First-principles data

- subsurface interstitial B under the Ni/Si-terminated NiSi(010) surface, axes b < a < c, 1.7 B atoms/nm², most stable site up to 2.15 Å deep: rev-vdW-DF2 (remark: a host atom moved far off its site; metastable, as a structure with a displaced host atom lies over 1 eV lower) lowest of the three vibrational frequencies of B (host atoms fixed) 491 1/cm, frequency ν of the second stiffest of the three localized B modes with the host held fixed 540 1/cm, wavenumber ν̃ of the highest of three localised boron vibrations in a static lattice 581 1/cm
- α-cristobalite SiO2(101) slab bearing 4.9 single silanols (≡Si-OH) per square nanometer of surface, band of the bend of OH bonded to Si (the 2nd highest in wavenumber of 6 such; one mode per cell) at the reacting site before the step Si-O-H* + HfCl4 → Si-O-HfCl3* + HCl (earlier: SiCl4 binds at O-H and loses Cl as HCl, then H2O replaces the grafted group's Cl with OH, releasing HCl (three times)), A_cell = 1.6 nm²: rev-vdW-DF2 (remark: such values missed their lab check in r2SCAN+rVV10) harmonic frequency 1075 1/cm
- the reaction TaCl5* + Al* → TaCl4* + AlCl* on Al-terminated Al3Ta(110) precovered with 17.2 Al per nm², 1.4 nm² cell: harmonic transition-state theory on RPBE//rev-vdW-DF2 (remark: an adsorbed state may be short-lived; may be too fast, as any rise to the separated fragments isn't counted) lg(k_f/s⁻¹) at 200 °C, site-normalised, unit coverages 11.8, lg(k_f/s⁻¹) at 300 °C, site-normalised, unit coverages 12.1, lg(k_f/s⁻¹) at 400 °C, site-normalised, unit coverages 12.4
- dissociation of adsorbed O3 into adsorbed O2 and O on the Rh(211) surface precovered with 1.7 MeCp ligands per nm², lateral cell area: 1.78 nm²: r2SCAN+rVV10//rev-vdW-DF2 (remark: not checked against measurements; an adsorbed state may be short-lived; it may split as it lands; the layer rearranges into a lower form than its reference; the layer has a lower arrangement that the search missed; the slab's lower magnetic state isn't used) reaction energy for separately adsorbed reactants and products -2.91 eV
- process e⁻ + ZrCl3(OAc) → ZrCl3 + OAc⁻ (dissociative attachment, gas phase): CCSD(T)//ωB97X-D3(BJ) (remark: not checked against measurements) thermochemical threshold at 0 K 2.19 eV
- interfacial O vacancy in the SiO2/Si(001) model 3, 0.1 Å into the amorphous SiO2 from interface 1, total charge 0, reaction: Si-Si + H2O → Si-OH + H-Si: r2SCAN+rVV10 (remark: one path at one site in one model; not checked against measurements) activation energy of the forward reaction 1.74 eV, reverse barrier 2.39 eV, ΔE = E_final − E_initial -0.64 eV
- amorphous InGaZnO4 with 6.9 OH per nm², band of the O-H stretch of OH bonded to two Zn (one mode per cell) at the reacting site after the step O-H* + O-AlMe2* → (O)2AlMe* + CH4 (earlier: AlMe3 monomer binds at O-H and loses Me as CH4), 1.2 nm² cell: GGA-PBEsol (remark: such values missed their lab check in r2SCAN+rVV10; one small patch, and a learned potential made the glass; another conformer than in r2SCAN+rVV10; the product may have lower forms) harmonic frequency 3608 1/cm
- anatase TiO2 in I41/amd, Fe on Ti's site, net spin 4 μB at charge +2 and 3 μB at charge +1: DD-r2SCAN (remark: the same atoms are lower as another defect; the spin is unsure; the carrier changes its orbital on the way; the host also self-traps holes; from an extrapolated curve; such barriers missed their lab check, and real ones can be far lower) classical hole-capture energy barrier from the crossing of the configuration-coordinate curves, initial charge +1 0.00 eV
- zinc and tin co-doped zinc blende GaN, 25 at.% Zn and 25 at.% Sn on the cation sublattice, relaxed lattice parameters and positions (zero stress), one Ga24Zn12Sn12N48 SQS, no configurational averaging: LDA (remark: not checked against measurements) a-axis length 4.585 angstrom
- amorphous phase of In-Ga-Zn-O with 3:2:1 cation stoichiometry, In atom (neighbours O at 2.05, 2.16, 2.19, 2.21, 2.36 and 2.60 Å; nearest metal Zn at 3.18 Å; 4.51 Å from the defect) at an O vacancy with one H 3.1 Å away (charge 0; as H on metal; the missing O was bonded to 2 In and 2 Ga; the metals nearest to the vacant site are Zn at 2.2 Å, In at 2.2 Å, In at 2.3 Å, In at 2.5 Å and Ga at 3.6 Å): LAK on r2SCAN geometries (remark: a learned potential made the glass; it may ionize in a larger cell; this form is never the stable one in HSE06) s-channel spin population in the atom's projector augmented-wave sphere 0.010 electrons, p spin population ρ_p inside the atom's PAW sphere 0.002 electrons, d spin density integrated over the atom's PAW sphere 0.000 electrons
- α-Al2O3(0001) bearing 15.3 bridging OH per nm² (hydroxylated), reaction O-AlH2(NMe3)* + H2O → O-AlH(OH)(NMe3)* + H2 (co-reactant's ligand exchange; following O-H* + AlH3(NMe3) → O-AlH2(NMe3)* + H2; the grafted Al is bonded to one O and one OH of the surface), lateral cell size 1.37 nm²: HSE06-D3(BJ)//r2SCAN+rVV10 E_LUMO of the reacted slab vs. vacuum (any gas-phase product removed) -0.68 eV
- non-crystalline In-Ga oxide of metal composition In:Ga = 2:1, O atom (bonded to 1 In and 2 Ga; 2.85 Å from the defect) at an O vacancy with one H 4.4 Å away (charge +1; as H on metal; the missing O was bonded to 1 In and 2 Ga; the metals nearest to the vacant site are Ga at 2.1 Å, Ga at 2.5 Å, In at 2.7 Å, In at 3.1 Å and Ga at 3.2 Å): r²SCAN (remark: not checked against measurements; a learned potential made the glass; without the cell's charged background, about 0.2 eV higher per unit of positive charge; with the core hole its sign may differ) initial-state O 1s core-level binding energy shift relative to the O average in the defect-free film 0.01 eV, initial-state O 1s core-level shift (CLS) from the same atom's binding energy in the pristine structure 0.11 eV